{"formula": "tetragonal Br5 Cs2 Mo1 O1", "sg": "I4mm", "xc": "mTASK", "theoretical band gap [eV]": 2.2}
{"formula": "CsCl-type HfRh", "experiment": "HfRh (phase not stated): band gap = 0 eV (a metal, no gap)", "xc": "DFT-r2SCAN", "theoretical band gap [eV]": 0.0}
{"formula": "monoclinic Mg1 Pb3 Se6 Sn2", "sg": "C2/m", "case": "at p = 4 GPa", "xc": "DFT-r2SCAN", "theoretical band gap [eV]": 0.2}
{"formula": "orthorhombic H1 Rh1 Se2", "sg": "Pmn2₁", "xc": "rVV10", "theoretical band gap [eV]": 0.0}
{"formula": "trigonal As1 Ga3 Sb2", "sg": "P3m1", "case": "at p = 2 GPa", "xc": "optB86b-vdW", "theoretical band gap [eV]": 0.0}
{"formula": "orthorhombic Ag1 Li1 O1", "sg": "Cmmm", "xc": "DFT (LDA)", "theoretical band gap [eV]": 0.0}
{"formula": "cubic As1 K1 Sr1", "sg": "F4̄3m", "case": "same cell size and shape as KSrP", "xc": "TASK", "theoretical band gap [eV]": 2.7}
{"formula": "tetragonal As4 B4 Ga1 Sb1", "sg": "I4̄", "xc": "DFT-r2SCAN", "theoretical band gap [eV]": 1.2}